Task: estimate the hybrid DFT (HSE06) result for CaAg2Ge2 [I4/mmm] (-2% uniaxial strain along [110]).
Answer: lowest optical phonon at the zone centre (negative if imaginary) 66.13 cm⁻¹

Task: estimate the HSE06+D3(BJ) result for Zr2TiSSe5 [Cm].
Answer: volume 22 Å³ per atom

Task: estimate the GAM result for antiperovskite Mg3NBi (remark: without LO-TO splitting).
Answer: top optical phonon 326 cm⁻¹

Task: estimate the MS1 result for Cd4SbAs3Br4 [Cm] (remark: doubtful: it includes the strain energy of another functional's geometry).
Answer: energy of formation -0.4 eV per atom

Task: estimate the hybrid DFT (HSE06) result for SrScAl2 [Amm2] (remark: without LO-TO splitting).
Answer: top optical phonon 336 cm⁻¹

Q: What does PET-OMat-S (machine-learned potential) give for AgCuCdSnSe4 [I-4]?
A: The volume is 27 Å³ per atom.

Task: estimate the DFT (PBEsol) result for Ba2ZrTiN4 [P4mm].
Answer: volume 17 Å³ per atom

Task: estimate the PET-MAD-S 1.6 (machine-learned potential) result for ScRuPtSn [I-4m2].
Answer: shear modulus (Hill average) 71.47 GPa, Young's modulus (Hill average) 186.7 GPa, elastic constant C11 231.1 GPa, elastic constant C12 117.4 GPa, elastic constant C13 130.2 GPa and elastic constant C33 228.8 GPa